DFT results

Compound; System; Theory; Remark; Nearest-neighbour Ar–Ga distance, charge state +4 [angstrom]
α-gallia; Arᵢ; r2SCAN meta-GGA; "the guest may have taken a host atom's site; this charge state isn't settled"; 2.30